Simulation summary

| formula | symmetry | system | theory | remark | result |
|---|---|---|---|---|---|
| FeCu4SeS3 | Cm | - | MACE-MPA-0 (machine-learned potential) | - | transverse speed of sound in a polycrystal 2.537 km/s; elastic Debye temperature 323.6 K |
| Zr3C2S | P63/mmc | S(C)^{0} defect, 48-atom cell, from the pure elements | SOGGA | doubtful: it includes the strain energy of another functional's geometry | formation energy -0.6 eV |